| Crystal | Space group | Case | Theory | Remark | Result |
|---|---|---|---|---|---|
| reaction of adsorbed MoI4 with adsorbed H to give adsorbed MoI3 and adsorbed HI on Mo(110) pre-covered with 10.7 H atoms per nm² | - | in-plane cell area 1.12 nm² | harmonic transition-state theory on r²SCAN+rVV10//rev-vdW-DF2 | the same calculation in rev-vdW-DF2 missed its lab check on clean surfaces' barriers; it may split as it lands; the barrier may be too high, as the path starts above the reactants' lowest state; close to its periodic image, so may depend on the cell's size; only an estimate, as no saddle converged; may be too fast, as any rise to the separated fragments isn't counted | log10 of the forward rate constant in s⁻¹ (200 °C, per site at unit coverages) -14.6; log10 of the forward rate constant in s⁻¹ (300 °C, per site at unit coverages) -9.7; log10 of the forward rate constant in s⁻¹ (400 °C, per site at unit coverages) -6.3 |
| α-cristobalite SiO2(101) with 4.9 single silanols per nm² | - | band of the rock of CH3 bonded to C (the highest in wavenumber of 5 such; 3 modes per cell) at the reacting site after the step O-H* + Hf(OiPr)4 → O-Hf(OiPr)3* + iPrOH, 1.6 nm² cell | DFT-PBEsol | not checked against measurements; another conformer than in r2SCAN+rVV10; the product may have lower forms; rough, from few k-points | infrared intensity (per cell, summed over both in-plane directions) 100 km/mol |
| ferroelectric orthorhombic HfO2 | - | C_O defect, O sublattice position coordinated by 3 Hf atoms, mean separation 2.10 Å, total spin magnetization 1 μB (charge state +1), 0 μB (charge state 0), metastable state of the +1 defect | DD-r²SCAN | - | transition level above valence band (+1/0) 3.51 eV; transition level below conduction band (+1/0) 3.37 eV |
| H adatom on Ir(211) precovered with 3.7 Si atoms per nm² | - | in-plane cell area 1.09 nm² | optB88-vdW//rev-vdW-DF2 | the same calculation in rev-vdW-DF2 missed its lab check on clean surfaces | formation energy (against H2(g)) -0.65 eV; change in adsorption energy from the clean surface (positive if weaker) 0.07 eV |
| Ti at the (310)[001] Σ5 STGB of bcc W | - | substitutional at W site, 3.15 solute atoms/nm² | DFT-r2SCAN | the solute's site lies off the boundary plane | shortest Ti-W distance 2.56 Å; Bader charge of the Ti solute 1.21 e; expansion normal to the boundary, relative to the clean one -0.02 Å |
| surface-fluorinated bixbyite In2O3(111) (F coverage: 3.4 atoms/nm²) | - | ligand transfer F* + SiBr4 → Br* + SiFBr3, which hands Br to a top In atom (originally bonded to 3 O and 3 F), surface area of 1.78 nm² per cell | RPBE//r²SCAN+rVV10 | not checked against measurements | reaction energy (from the separated reactants to the separated products) -0.77 eV; reaction energy (from the separated reactants to the adsorbed products, before desorption) -0.38 eV; desorption energy of the gaseous product -0.39 eV |
| alpha-Al2O3 | R-3c | Si on Al's site next to Si on Al's site, charge -1, spin 1/2, about C3 symmetry, nucleus: Al with 6 O at 1.89 to 1.97 Å, 2.85 Å from the atom with the most spin | DD-PBE0 on HSE06 geometries | this charge is never the stable one | quadrupole coupling eQVzz/h of ²⁷Al 1.19 MHz; net spin on the atom (in its Voronoi cell) 0.047 electrons |
| C on Hf's site near the interface of amorphous HfO2 on amorphous SiO2 | - | 0.1 Å into the amorphous SiO2 from interface 2, at a site bonded to 7 O | DFT-HSE06 | one site in one model | net spin moment (charge state 0) 0.00 μB; length of the C atom's shortest bond, to O (charge state 0) 1.192 Å; intrinsic atomic orbital (IAO) charge of the C atom (charge state 0) 0.74 e |